Calculated properties

reaction SiH3OC(CH3)(CHC(CH3)(O))* → SiH2OC(CH3)(CHC(CH3)(O))* + H* on Sc/Si-terminated ScSi(010) (axes c < a < b); optB88-vdW//rev-vdW-DF2 (remark: not checked against measurements; the program warned about an electronic state; a lower, chelated state may have been missed); reaction energy E_rxn, non-interacting separate adsorbates -0.24 eV